Sr2MnTiO6 (space group P4/mmm) / DFT (r2SCAN) / density ρ 5.45 g cm⁻³ / E_compound − E_competing phases 10 meV per atom / cohesive energy per atom 5.89 eV atom⁻¹
Rb2PtP2 (space group Cmcm) / r2SCAN+rVV10 / density ρ 5.05 g cm⁻³ / E_compound − E_competing phases -4 meV per atom / cohesive energy per atom 3.61 eV atom⁻¹
ZrNiGe (space group Pnma) / r2SCAN+rVV10 / density ρ 8.00 g cm⁻³ / E_compound − E_competing phases 20 meV per atom / cohesive energy per atom 5.82 eV atom⁻¹ / D(E_F) 0.17 per eV per atom
Co4Zn2N (space group Cmmm) / DFT (r2SCAN) / density ρ 8.44 g cm⁻³ / E_compound − E_competing phases 48 meV per atom / cohesive energy per atom 3.81 eV atom⁻¹ / D(E_F) 0.41 per eV per atom
Ge2Si (space group Cmcm) / DFT (r2SCAN) / density ρ 4.39 g cm⁻³ / E_compound − E_competing phases 20 meV per atom / cohesive energy per atom 4.12 eV atom⁻¹
Co2TeO6 (space group R-3) / r2SCAN+U+rVV10 / density ρ 5.86 g cm⁻³ / E_compound − E_competing phases 85 meV per atom
Y2Te3 (yttrium sesquitelluride) (space group C2/m) / r2SCAN+D4 / density ρ 5.26 g cm⁻³ / E_compound − E_competing phases 61 meV per atom
Ta5Al3C (space group P63/mcm) / DFT (r2SCAN) / density ρ 11.95 g cm⁻³ / E_compound − E_competing phases 42 meV per atom / cohesive energy per atom 6.87 eV atom⁻¹ / D(E_F) 0.30 per eV per atom
orthorhombic WO2 (space group Pnma) / DFT (r2SCAN) / density ρ 11.00 g cm⁻³ / E_compound − E_competing phases -5 meV per atom / cohesive energy per atom 6.65 eV atom⁻¹ [observed: WO2 (monoclinic, P21/c): density = 10.82 g/cm³ (X-ray density), cohesive energy = 6.6854 eV per atom (0 K)]
Lu2Mg2NiCuBi4 (space group R3m) / HSE06+D3 / density ρ 9.77 g cm⁻³ / E_compound − E_competing phases 20 meV per atom
K2PtAu3 (space group R-3m) / DFT (r2SCAN) / density ρ 11.09 g cm⁻³ / E_compound − E_competing phases -2 meV per atom / cohesive energy per atom 3.27 eV atom⁻¹ / D(E_F) 0.24 per eV per atom
Ag2AuSc3O6 (space group P-3m1) / DFT (r2SCAN) / density ρ 6.46 g cm⁻³ / cohesive energy per atom 5.67 eV atom⁻¹
Li4Ca3Si2N6 (space group C2/m) / DFT (r2SCAN) / density ρ 2.86 g cm⁻³ / E_compound − E_competing phases 7 meV per atom / cohesive energy per atom 4.52 eV atom⁻¹
CuTe (copper(II) telluride) (space group P3m1) / r2SCAN+rVV10 / density ρ 6.80 g cm⁻³ / cohesive energy per atom 3.34 eV atom⁻¹ / D(E_F) 0.665 per eV per atom [observed: CuTe (Pmmn): cohesive energy = 578 kJ/mol (heats of formation); CuTe (orthorhombic, Pmmn): density = 7.09 g/cm³ (298 K)]
SrTaCN (space group P4/nmm) / r2SCAN+rVV10 / density ρ 7.66 g cm⁻³ / E_compound − E_competing phases 14 meV per atom / cohesive energy per atom 6.65 eV atom⁻¹ / D(E_F) 0.08 per eV per atom
BaMg2Al2N4 (space group P4/m) / DFT (r2SCAN) / density ρ 4.26 g cm⁻³ / E_compound − E_competing phases -11 meV per atom / cohesive energy per atom 4.75 eV atom⁻¹
Ni3Sb (space group Cmcm) / DFT (r2SCAN) / density ρ 9.31 g cm⁻³ / E_compound − E_competing phases 69 meV per atom / cohesive energy per atom 4.18 eV atom⁻¹ / D(E_F) 0.78 per eV per atom
Ni2Pt (space group C2/c) / DFT (r2SCAN) / density ρ 14.04 g cm⁻³ / E_compound − E_competing phases 16 meV per atom / cohesive energy per atom 5.08 eV atom⁻¹ / D(E_F) 1.14 per eV per atom
Pb2TiO2F4 (space group Aea2) / DFT (r2SCAN) / density ρ 7.85 g cm⁻³ / E_compound − E_competing phases 43 meV per atom / cohesive energy per atom 4.94 eV atom⁻¹
Ni6Ge3Sb (space group C2) / DFT (r2SCAN) / density ρ 8.75 g cm⁻³ / E_compound − E_competing phases 2 meV per atom / cohesive energy per atom 4.47 eV atom⁻¹ / D(E_F) 0.58 per eV per atom
Cs2Cu3Au3S4 (space group P-3m1) / r2SCAN+rVV10 / density ρ 6.03 g cm⁻³ / E_compound − E_competing phases 27 meV per atom / cohesive energy per atom 3.70 eV atom⁻¹
Pr2IrAg (space group P21/m), no spin / DFT (r2SCAN) / density ρ 9.50 g cm⁻³ / D(E_F) 0.707 per eV per atom
PdRhTe2 (space group P-3m1) / r2SCAN+rVV10 / density ρ 9.33 g cm⁻³ / E_compound − E_competing phases 51 meV per atom / cohesive energy per atom 4.19 eV atom⁻¹ / D(E_F) 0.53 per eV per atom
SrCu2SnSe4 (copper strontium tin selenide) (space group Ama2) / DFT (r2SCAN) / density ρ 5.38 g cm⁻³ / E_compound − E_competing phases 28 meV per atom / cohesive energy per atom 3.70 eV atom⁻¹
Sr27O26Te (space group Fm-3m) / DFT (r2SCAN) / density ρ 5.00 g cm⁻³ / E_compound − E_competing phases 77 meV per atom / cohesive energy per atom 5.17 eV atom⁻¹
Sc18Hf4Zn41 (space group P1) / DFT (r2SCAN) / density ρ 6.46 g cm⁻³ / E_compound − E_competing phases 24 meV per atom / cohesive energy per atom 2.87 eV atom⁻¹ / D(E_F) 0.53 per eV per atom
Rh2Pd2HgGa3 (space group P4/mmm) / DFT (r2SCAN) / density ρ 11.63 g cm⁻³ / E_compound − E_competing phases 21 meV per atom / cohesive energy per atom 4.09 eV atom⁻¹ / D(E_F) 0.35 per eV per atom
KSr2Y2ZrSb2S2Cl (space group P4/nmm) / DFT (r2SCAN) / density ρ 4.42 g cm⁻³ / E_compound − E_competing phases 53 meV per atom / D(E_F) 0.34 per eV per atom
Pr2SeS2 (space group Pnma) / HSE06+D3 / density ρ 5.86 g cm⁻³ / E_compound − E_competing phases -11 meV per atom
Al3PSe3 (space group Cmc21) / DFT (r2SCAN) / density ρ 3.51 g cm⁻³ / E_compound − E_competing phases 19 meV per atom / cohesive energy per atom 4.02 eV atom⁻¹
CoPd9 (space group P4/mmm) / DFT (r2SCAN) / density ρ 11.56 g cm⁻³ / E_compound − E_competing phases 13 meV per atom / cohesive energy per atom 4.17 eV atom⁻¹ / D(E_F) 1.26 per eV per atom
Ag15GaRhSn7Se8S16 (space group P1) / r2SCAN+rVV10 / density ρ 5.28 g cm⁻³ / E_compound − E_competing phases 92 meV per atom / cohesive energy per atom 3.44 eV atom⁻¹